Formula & Space group & System & Method & Result \\
\hline
SrBaCdPbTe4 & P-1 & - & DFT (r2SCAN) & direction-averaged hole mass mh (harmonic mean) 0.572 m0 \\
Ta3Ga2N & P4132 & - & DFT (r2SCAN) & a 6.980 angstrom; mass density 13.60 g/cc; avg. NN distance rNN 2.320 angstrom; shortest interatomic distance d_min 2.185 angstrom \\
Na2FeBr4 & Cmmm & point defect Cl_Br (5-fold site), 12.5% Cl doping & DFT (PBEsol) & electronic density of states near the Fermi level (within about 0.4 eV) 0.466 states/eV per atom; spin polarisation near the Fermi level -99.98 %; net spin magnetization integrated over the cell 8 Bohr magnetons; largest local spin magnetic moment μ_spin 3.512 Bohr magnetons \\
RuRh2Pd & P4/mmm & - & DFT (PBEsol) & electronic density of states near the Fermi level (within about 0.4 eV) 1.117 states/eV per atom \\
Rb2NiSb2 & Cmcm & - & DFT (r2SCAN) & electron effective mass 0.28 m0 \\
ZrPtIn (110) surface & F-43m & film thickness 9.0 Å & DFT (r2SCAN) & avg. NN distance rNN 2.686 angstrom; separation of the film's two opposite outermost atomic planes 6.891 angstrom; shortest interatomic distance d_min 2.642 angstrom \\
Pt2Ni2Cu5Al (100) surface & C2 & film thickness 8.4 Å & hybrid DFT (HSE06) & computed VBM–CBM gap 0.00 eV \\
SnPtO4 (110) surface & I4_1md & film thickness 11.6 Å & SCAN+rVV10 & E_vac − E_CBM 6.45 eV \\